First-principles data

Calculations on an O atom (bonded to 2 In and 1 Ga at 1.85 to 2.14 Å) in amorphous phase of InGaZnO₄ (3 K/ps quench) (defect-free quenched configuration #5) with r²SCAN (remark: such values missed their lab check; a learned potential made the glass; the sign means little, as η is near 1) yield an oxygen-17 quadrupolar coupling C_Q of 5.31 MHz and an EFG tensor asymmetry of 0.93.